Calculated properties

Crystal; Space group; Case; Theory; Result
Sc5GaN6; Pmmm, no. 47; on the lattice of Sc5InN6; PBEsol; calculated E_gap 0.3 eV
SrCu; R-3m, no. 166; -3% uniaxial strain along [0001], other dimensions held; PBEsol; lowest optical phonon frequency at Γ (imaginary shown as negative) 74.79 cm-1